| Compound | Space group | Case | Functional | Remark | Average electron effective mass [m0] |
|---|---|---|---|---|---|
| matlockite-type BaFI | P4/nmm | -1.5% [110] uniaxial strain | DFT (PBEsol) | doubtful: it relaxed to a cell whose proportions differ from the given one's by over 8% | 0.46 |
| Cs2AlGaS4 | C2 | +2.4% biaxial strain in the (001) plane, other dimensions held | rev-vdW-DF2 | - | 0.36 |
| La₂LuO₇Ta | Cmmm | - | DFT (PBEsol) | - | 0.55 |
| Pb2HfTiO6 | R3m | - | DFT (PBE) | - | 1.18 |
| AsGa₂P | Cm | - | DFT (PBEsol) | - | 0.07 |
| PbS₄Zn₃ | R3m | in the unit cell of PbCd₃S₄ | DFT (r2SCAN) | - | 0.88 |
| Sr2HfTiO6 | P4/mmm | - | DFT (LDA) | - | 0.58 |
| HfO₆PbSr₂ | I4/m | - | AM05 | - | 0.38 |
| BiIn₃O₆ | R3 | biaxially strained by +2.4% in the (112̄0) plane, cell otherwise fixed | DFT (PBE) | - | 1.05 |
| lithium metatantalate | Pnma | - | DFT (PBEsol) | - | 1.00 |
| AgNO2 | Imm2 | - | r2SCAN+D4 | - | 1.70 |
| rhombohedral cadmium metastannate | - | -0.5% (0001) biaxial strain | PBEsol+D3 | - | 0.15 |
| CdZn3Se2Te2 | Pm | at 1.5 GPa | DFT (PBEsol) | - | 0.08 |
| GeSi | C2/m | +0.75% (100) biaxial strain | DFT (PBE) | doubtful | 0.29 |
| cubic perovskite caesium lead bromide | - | - | LAK | - | 0.25 |
| tetragonal dimagnesium titanate | - | biaxially strained by -4.5% in the (001) plane, cell otherwise fixed | DFT (PBE) | - | 2.27 |